With r2SCAN meta-GGA, we obtain for the (110) surface of DyAl (space group Pm-3m) (5.0 Å film) a surface energy of 0.67 J/m².
With vdW-DF-C09, we obtain for HfZr2Zn3(101) surface (space group P4/mmm) (12.4 Å thick) a work function of 3.40 eV.